{"compound": "RbNaCd3O4", "space_group": "Cm", "method": "DD-r²SCANH with spin-orbit coupling", "excess of the smallest direct bandgap over the fundamental bandgap at the DD-r2SCANH level [eV]": 0.00}
{"compound": "Cu2MgSiSe2S2", "space_group": "Pmn21", "method": "DD-r²SCANH with spin-orbit coupling", "excess of the smallest direct bandgap over the fundamental bandgap at the DD-r2SCANH level [eV]": 0.00}
{"compound": "RbCO2N5", "space_group": "Cc", "method": "DD-r²SCANH with spin-orbit coupling", "excess of the smallest direct bandgap over the fundamental bandgap at the DD-r2SCANH level [eV]": 0.00}
{"compound": "Li2CdGeO4", "space_group": "Pmn21", "method": "DD-r²SCANH with spin-orbit coupling", "excess of the smallest direct bandgap over the fundamental bandgap at the DD-r2SCANH level [eV]": 0.14}
{"compound": "ZnAl2S4", "space_group": "Fd-3m", "method": "DD-r²SCANH with spin-orbit coupling", "excess of the smallest direct bandgap over the fundamental bandgap at the DD-r2SCANH level [eV]": 0.00}
{"compound": "layered hexagonal MgMoN2", "method": "DD-r²SCANH with spin-orbit coupling", "excess of the smallest direct bandgap over the fundamental bandgap at the DD-r2SCANH level [eV]": 0.98}
{"compound": "Ca2Zr3O8", "space_group": "C2/m", "method": "DD-r²SCANH with spin-orbit coupling", "excess of the smallest direct bandgap over the fundamental bandgap at the DD-r2SCANH level [eV]": 0.11}
{"compound": "MgZn3O4", "space_group": "Pmn21", "method": "DD-r²SCANH with spin-orbit coupling", "excess of the smallest direct bandgap over the fundamental bandgap at the DD-r2SCANH level [eV]": 0.00}
{"compound": "chalcopyrite BeSnAs2", "method": "DD-r²SCANH with spin-orbit coupling", "excess of the smallest direct bandgap over the fundamental bandgap at the DD-r2SCANH level [eV]": 0.23}
{"compound": "Pb2ZrS4", "space_group": "Pbam", "method": "DD-r²SCANH with spin-orbit coupling", "excess of the smallest direct bandgap over the fundamental bandgap at the DD-r2SCANH level [eV]": 0.08}
{"compound": "Rb2Sc4O7", "space_group": "P-31m", "method": "DD-r²SCANH with spin-orbit coupling", "excess of the smallest direct bandgap over the fundamental bandgap at the DD-r2SCANH level [eV]": 0.17}
{"compound": "Zn5In2S8", "space_group": "P2", "method": "DD-r²SCANH with spin-orbit coupling", "excess of the smallest direct bandgap over the fundamental bandgap at the DD-r2SCANH level [eV]": 0.00}
{"compound": "InAlN2", "space_group": "Pna21", "method": "DD-r²SCANH with spin-orbit coupling", "excess of the smallest direct bandgap over the fundamental bandgap at the DD-r2SCANH level [eV]": 0.00}
{"compound": "Li4TeO5", "space_group": "P-1", "method": "DD-r²SCANH with spin-orbit coupling", "excess of the smallest direct bandgap over the fundamental bandgap at the DD-r2SCANH level [eV]": 0.19}
{"compound": "Tl3AsS3", "space_group": "R3m", "method": "DD-r²SCANH with spin-orbit coupling", "excess of the smallest direct bandgap over the fundamental bandgap at the DD-r2SCANH level [eV]": 0.00}
{"compound": "NdScI3", "space_group": "C2/m", "method": "DD-r²SCANH", "remark": "4f levels left out", "excess of the smallest direct bandgap over the fundamental bandgap at the DD-r2SCANH level [eV]": 0.27}
{"compound": "BaCdSbF", "space_group": "P4/nmm", "method": "DD-r²SCANH with spin-orbit coupling", "excess of the smallest direct bandgap over the fundamental bandgap at the DD-r2SCANH level [eV]": 0.00}
{"compound": "sodalite-type Cd4Al6O12Te", "method": "DD-r²SCANH with spin-orbit coupling", "excess of the smallest direct bandgap over the fundamental bandgap at the DD-r2SCANH level [eV]": 0.00}
{"compound": "Mg3TeSe2", "space_group": "Cmc21", "method": "DD-r²SCANH with spin-orbit coupling", "excess of the smallest direct bandgap over the fundamental bandgap at the DD-r2SCANH level [eV]": 0.00}
{"compound": "Ag2InAlSe4", "space_group": "I-4", "method": "DD-r²SCANH with spin-orbit coupling", "excess of the smallest direct bandgap over the fundamental bandgap at the DD-r2SCANH level [eV]": 0.00}
{"compound": "CdAsP", "space_group": "Pna21", "method": "DD-r²SCANH with spin-orbit coupling", "excess of the smallest direct bandgap over the fundamental bandgap at the DD-r2SCANH level [eV]": 0.12}
{"compound": "KYGeS4", "space_group": "P21", "method": "DD-r²SCANH with spin-orbit coupling", "excess of the smallest direct bandgap over the fundamental bandgap at the DD-r2SCANH level [eV]": 0.01}
{"compound": "double perovskite Ba2CaTeO6", "method": "DD-r²SCANH with spin-orbit coupling", "excess of the smallest direct bandgap over the fundamental bandgap at the DD-r2SCANH level [eV]": 0.00}
{"compound": "CuSc5S8", "space_group": "F-43m", "method": "DD-r²SCANH with spin-orbit coupling", "excess of the smallest direct bandgap over the fundamental bandgap at the DD-r2SCANH level [eV]": 0.00}